First-principles data

Within RPBE//rev-vdW-DF2, the reaction Rh(acac)3* → Rh(acac)2* + acac* on Rh(111) precovered with 3.8 NH per nm² (1.57 nm² cell, acac: acetylacetonate) (remark: only an estimate, as no saddle converged; the clean surface's value is doubtful) is found to have an ETS(covered) − ETS(clean), both relative to the gas phase of 1.41 eV.
SiH(CH3)3* → Si(CH3)3* + H* on Ru(0001) already carrying 11.8 × 10¹⁴ Si adatoms/cm² (supercell area of 1.02 nm²) was studied in optB88-vdW//rev-vdW-DF2 (remark: the same calculation in rev-vdW-DF2 missed its lab check on clean surfaces' barriers; the surface itself rearranges; counts from the reactant's rearranged layer; the clean surface's value is doubtful), where its ETS(covered) − ETS(clean), both relative to the gas phase equals 0.14 eV.
Within r2SCAN+rVV10//rev-vdW-DF2, the reaction MoH2Cp2* → MoHCp2* + H* on Mo(110) precovered with 1.7 (Cp) per nm² (1.75 nm² cell) (remark: the same calculation in rev-vdW-DF2 missed its lab check on clean surfaces' barriers; the clean surface's value is doubtful) is found to have an ETS(covered) − ETS(clean), both relative to the gas phase of 0.45 eV.
Within RPBE//rev-vdW-DF2, the reaction Ir(MeCp)(chd)* → Ir(cyclo[C(CH2)CHCHCHCH])(chd)* + H* on Ir(111) precovered with 7.4 O per nm² (1.61 nm² cell, chd: 1,3-cyclohexadiene) (remark: the barrier may be too high, as the path starts above the reactants' lowest state) is found to have an ETS(covered) − ETS(clean), both relative to the gas phase of 0.64 eV.